DFT results

We ran HSE06 hybrid DFT on Sr2La2O5 (#9) and found that its formation enthalpy is -3.09 eV/atom.
We ran r²SCANh on ordered Ba0.875Sr0.125CaLaBiO6 (#22) and found that its formation enthalpy is -2.60 eV/atom.
When Cu8Ti15RuO40 (#1) is calculated with HSE06 hybrid DFT, the formation enthalpy is -2.42 eV/atom.
When Fe5CoGe6 (#10) is calculated with r2SCAN meta-GGA, the formation enthalpy is 0.01 eV/atom.
We ran r2SCAN meta-GGA on ErPdTl (#189) and found that its formation enthalpy is -0.73 eV/atom.
When Rb2TcI4Br2 (#139) is calculated with r²SCAN+rVV10, the formation enthalpy is -1.05 eV/atom.
We ran r²SCANh on LuSc15W16N48 (R3) and found that its formation enthalpy is -1.09 eV/atom.
We ran r2SCAN meta-GGA on Ru27Si26 (#221) (non-spin-polarized) and found that its formation enthalpy is -0.65 eV/atom.